DFT results

Task: estimate the AM05 result for CsRbAg2F6 in I422 (remark: doubtful: it includes the strain energy of another functional's geometry).
Answer: mixing enthalpy with respect to I4/mcm CsAgF3 and I4/mcm RbAgF3 1.900 meV/atom